Computed values

formula; case; theory; remark; isotropic ⁶⁷Zn hyperfine coupling constant [MHz]; principal value of A(⁶⁷Zn) with the smallest magnitude [MHz]; intermediate-magnitude principal value of the ⁶⁷Zn hyperfine tensor [MHz]; largest-magnitude ⁶⁷Zn A-tensor principal component [MHz]
a-InGaZnO₄ cooled at a rate of 270 × 10¹² K/s; "Zn atom (neighbours O at 1.92, 2.02, 2.02 and 2.10 Å; nearest metal Zn at 2.79 Å; 4.15 Å from the defect) at interstitial H (charge 0; as H on metal; nearest metals Zn at 1.7 Å, Ga at 2.4 Å, Zn at 2.5 Å, Ga at 2.8 Å and In at 3.0 Å)"; r2SCAN; "a learned potential made the glass; the structure isn't a minimum in HSE06; the isotropic part lacks core polarization; this form is never the stable one in HSE06"; -4.5; -2.2; -5.2; -6.2